Computed values

## tetragonal SrCd₄ (I4/mmm, tetragonal)
HSE results
mean density of states in a window of roughly ±0.2 eV centred on EF: 0.458 states/eV per atom

## Sr2NiAgSi6 (Amm2)
SG4 results
mean density of states in a window of roughly ±0.4 eV centred on EF: 0.306 states/eV per atom
energy relative to the composition-weighted average of SrAgSi₃ and SrNiSi₃ in their I4mm forms: -6.784 meV per atom

## CrAs2 (P-6m2)
RPA@r2SCAN results
formation enthalpy: -0.08 eV per atom

## orthorhombic TaWB (Cmcm, orthorhombic)
GGA-PBEsol results
average volume per atom: 12.7 A^3/atom

## rhombohedral germanium selenide (R3̄m, rhombohedral)
r²SCAN results
remark: doubtful: the gap is so narrow that the bands may be crossed or inverted
calculated bandgap: 0.12 eV
measured: GeSe (Pnma): band gap 1.08 eV (indirect)

## hexagonal Ti₂NP (P6₃/mmc, hexagonal)
HSE results
remark: without LO-TO splitting
ω_max(Γ): 555 cm^-1

## trigonal ZrNb₂ReS₈ (P3m1, trigonal)
r2SCAN+D3(BJ) results
remark: doubtful: two programs disagree under rVV10
mean density of states in a window of roughly ±0.4 eV centred on EF: 0.432 states/eV per atom

## Ga2BAs3 (I-4m2)
PBEsol on HSE06 bands + SOC results
basal-plane hole mobility at room temperature: 1302 cm²/Vs
out-of-plane (c-axis) hole mobility at room temperature: 972.2 cm²/Vs
mean μp within the strained plane at room temperature: 1302 cm²/Vs
hole mobility perpendicular to the strained plane at room temperature: 972.2 cm²/Vs